Within DFT (PBE), N5Nb2Ta (space group Cmc21) (remark: doubtful: it includes the strain energy of another functional's geometry) is found to have an energy of mixing from Ta3N5 and Nb3N5 in the Cmcm structure of 1.548 meV/atom.